Calculated properties

## tetragonal CoFeP2Pd2 (P-4m2)
HSE06 results
theoretical band gap: 0.00 eV